Computed values

Formula & System & Method & WBI(Si–H_leaving) & Intrinsic atomic orbital (IAO) charge on the Si center [e] & IAO atomic charge on the departing H atom [e] & Si–F Wiberg index for the newly created bond \\
\hline
the intermediate in the aqueous cleavage of the Si-H bond of Si(OH)3-H by HF2⁻ & 3 further explicit waters, etchant at 1 mol/L, associative path; at this point: adduct & ωB97M-V/SMD//B3LYP-D4 & 0.81 & 1.68 & -0.26 & 0.46 \\